## In₂P₄Sr₃(0 0 1) (Pnnm), 8.6 Å thick
HSE results
surface energy: 0.8 J/m2

## Ga3Al3NAs5 (Pm)
HISS results
density of states within about 0.4 eV of the Fermi level: 0.003 states/eV per atom

## AgGaSTe (I2₁2₁2₁)
GGA-PBEsol results
remark: doubtful
hole mass (harmonic mean over directions): 0.169 m_e

## Ag₄Cu₃(1 1 0) (C2/m), 10.9 Å thick
r2SCAN+SOC results
surface energy: 1.3 J/m2

## La₂PtSi₂(0 1 0) (C2/m), 8.6 Å thick
HSE results
remark: doubtful: it includes the strain energy of another functional's geometry
surface energy: 1.4 J/m2

## FeO₆Pd₂, platinum on the palladium site in a sheet, 1 out of 8
MS-B86bl results
remark: doubtful: it includes the strain energy of another functional's geometry
substitution energy: 0.0 eV

## CuNi₂(0 0 1) (I4₁/amd), 10.5 Å thick
PET-OMat-S (machine-learned potential) results
surface energy: 2.0 J/m2

## silver antimony sulfide(1 0 0) (Pnma), 12.3 Å thick
HSE results
ionization potential: 6.1 eV

## Au₄YZn₃ (R3̄m), scandium on the yttrium site, 1 out of 4
GGA-PBEsol results
density of states within about 0.4 eV of the Fermi level: 0.366 states/eV per atom

## Mg4AlSn (P4/mmm)
LAK results
density of states within about 0.4 eV of the Fermi level: 0.333 states/eV per atom

## AlGa₄Rh (I4/mcm)
GGA-PBEsol results
theoretical band gap: 0.0 eV

## La₃NiPt₈ (R3̄m), yttrium on the lanthanum site (20-fold site), 1 out of 12
GGA-PBEsol results
substitution energy: 0.4 eV

## Sr2NiGe (R3m), (11-20) surface, 6.3 Å film
r²SCAN results
mean distance to the nearest neighbour: 2.697 Å
distance between the film's outermost nuclei: 4.389 Å
shortest distance between two atoms: 2.294 Å

## Co₂FeSb₂Sc (Pmn2₁), platinum on the iron site, 1 out of 4
PBEsol+DMFT results
largest lasting moment of a d shell in the paramagnet: 2.574 μB
largest instantaneous moment of a d shell: 2.776 μB

## AgF₁₂Ta₂ (P1̄)
PET-MAD-S 1.6 (machine-learned potential) results
remark: doubtful: it includes the strain energy of another functional's geometry
formation energy: -3.0 eV/atom

## BeCd₄Te₅ (I4̄), selenium on the tellurium site (next to 4 Cd), 1 out of 20
HSE results
substitution energy: -0.3 eV

## Mg₄PdPt₂Zn (C2/m)
HSE results
volume: 16 Å³/atom

## O₆Pt₂Sn, neutral missing platinum atom in a sheet, 27-atom simulation cell, with respect to the elemental phases
SevenNet-0 (machine-learned potential) results
formation energy: 3.4 eV

## Zr4FeCo (I422), Mo substituting for Zr, 1 in 16
GGA-PBEsol results
density of states within about 0.4 eV of the Fermi level: 1.171 states/eV per atom

## As₃Ga₄Sb (P1)
r2SCAN50 results
theoretical widest gap near the Fermi level: 2.883 eV
theoretical gap between filled and empty levels: 2.883 eV
measured: GaAs0.75Sb0.25 (alloy, F-43m): band gap 1.08 eV (film, 300 K, photoemission)

## MnRhZr₂ (P4/mmm)
r²SCAN results
volume: 17 Å³/atom

## Al₂As₃In₆N₄P (Cm)
r²SCAN results
mean distance from As to its 4 nearest neighbours: 2.591 Å
mean distance from P to its 4 nearest neighbours: 2.507 Å

## Y4ZnSe3 (I4/mmm), S substituting for Se (site 1 of 2), 1 in 12
r²SCAN results
density of states within about 0.4 eV of the Fermi level: 0.439 states/eV per atom

## MgO₃Zn₂(0 1 0) (Cc), 9.6 Å thick
GGA-PBEsol results
electron affinity: 3.9 eV

## BaPtZn (P-6m2)
GGA-PBEsol results
volume: 25 Å³/atom

## Ba₂GaMg₂ (P1̄), cadmium on the gallium site, 1 out of 6
GGA-PBEsol results
substitution energy: 0.3 eV

## MgGeO3, (110) film, about 8 Å thick, with Se for the outermost O
LDA results
remark: doubtful
work function: 5.1 eV

## AlB2-type zirconium diboride (P6/mmm)
LDA results
density of states within about 0.4 eV of the Fermi level: 0.105 states/eV per atom

## In2GaAlTe4 (I-42m), (100) surface, 8.3 Å film
GGA-PBEsol results
surface energy: 0.2 J/m2

## Ta2Nb2CN (P3m1)
PET-MAD-S 1.6 (machine-learned potential) results
shear modulus (Hill average): 75.51 GPa
Young's modulus (Hill average): 204.0 GPa
elastic constant C11: 372.4 GPa
elastic constant C12: 133.7 GPa
elastic constant C13: 164.5 GPa
elastic constant C33: 388.5 GPa

## AuInZr(112̄0) (P6₃mc), 9.1 Å thick
LDA results
work function: 4.6 eV

## PuCl3 (P63/m), (0001) surface, 4.2 Å film
GGA-PBEsol results
magnetic moment: 1.2 μB/atom